compound; symmetry; system; theory; N(E) within ~0.4 eV of E_F [states/eV per atom]
In₄Rh₃; R3̄m; V_Rh⁰ defect (14-fold site), 28-atom host supercell; PBEsol; 0.482
Ge₆C; C2/m; As_Ge defect (site 5 of 6), substitution level 1/24; PBEsol; 0.113
Hf2VC3; P-3m1; B substituting for C (next to 3 Hf and 3 V), 1 in 12; r²SCAN; 0.312
CaNi5Al7; Imm2; neutral Al-on-Ni antisite (next to 6 Al and 4 Ni), 26-atom cell; LDA; 0.409
TaMo4Si3; C2/c; neutral Ta vacancy, 32-atom cell; optB88-vdW; 0.626
Y₃La₃PSb₅; P1; -; HSE06; 0.102
Zr₄GeP₂; P2₁/m; -; r²SCAN; 0.450
TiMoSi; Pnma; Pt substituting for Mo, 1 in 8; r2SCAN+D3(BJ)-ATM+SOC; 0.551
Ga₃Ag₄MgSr₂; P4̄m2; Mg_Ag⁰ defect (site 1 of 3), 30-atom host supercell; HSE06; 0.431
Ru2Cu7Al3; P3m1; neutral Al-on-Ru antisite (next to 4 Al, 9 Cu and 1 Ru), 36-atom cell; HSE06; 0.308
Zr₂Hf₃CN₄; C2/m; W_Zr defect, substitution level 1/6; SCAN+rVV10; 0.300
Sn₂GaAg; P4/mmm; -; PBEsol; 0.381